Crystal & Case & Method & Remark & Result \\
\hline
ferroelectric orthorhombic hafnium oxide & carbon at the oxygen position (CO), charge +3, spin 1/2, on the O site with 4 Hf at a mean 2.18 Å, about C1 symmetry, nucleus: Hf with 7 O at 2.02 to 2.28 Å, 3.21 Å from the atom with the most spin & PBEsol on HSE06 geometries & the electron may be partly the host's own; the isotropic part lacks core polarization & A_iso(¹⁷⁷Hf) 33.9 MHz; axial hyperfine constant b of hafnium-177 with A∥ = a + 2b 2.12 MHz \\
amorphous In-Ga-Zn oxide (In:Ga:Zn = 3:1:1) & O atom (bonded to 2 In and 2 Zn; 2.54 Å from the defect) at an O vacancy (charge 0; the missing O was bonded to 2 In and 1 Zn; nearest metals In at 2.0 Å, Zn at 2.1 Å, In at 2.6 Å, In at 2.7 Å and Ga at 3.4 Å) & HSE06 on r2SCAN geometries & such values missed their lab check; a learned potential made the glass; it may ionize in a larger cell & C_Q(¹⁷O) -1.51 MHz \\
α-cristobalite SiO2 cut along the (101) plane and hydroxylated to 4.9 Q³ Si–OH groups per nm² & etch step (*O)3SiCl + HF(g) → (*O)3SiF + HCl(g) (HF replacing Cl), 1.63 nm² surface cell & HSE06-D3(BJ)//r2SCAN+rVV10 & not checked against measurements & adsorption energy of the pre-reaction complex (negative if exothermic) -0.68 eV; net energy change from isolated reactants to isolated products -0.43 eV; E(adsorbed products) − E(separated reactants) -0.76 eV; E_des of the gaseous product 0.34 eV \\
freestanding (101)-oriented tetragonal HfO2 (P42/nmc) thin film with a thickness of 6 cation layers & Be one cation layer below the outermost, 1 Be-for-Hf substitution and 1 missing O per 45 Å² cell, nothing adsorbed, axes of the 3.6 × 3.6 × 5.2 Å cell & one-shot HSE06 on r2SCAN+rVV10 orbitals and geometries & not checked against measurements; the doped film is only metastable; the k-mesh can miss a band edge & ionization potential (IP) at the face nearest the dopants 7.05 eV; IE (face away from the dopants) 7.91 eV; electron affinity Eea of the film face nearer the dopant atoms 1.56 eV; electron affinity (EA) at the face farther from the dopants 2.41 eV; calculated E_gap (counting any surface states) 5.5 eV \\